First-principles data

Q: What does VASP (rev-vdW-DF2) give for STF-type SiO₂ (320 K, 1 bar) (5% Cl2 in N2)?
A: The selectivity α is 184.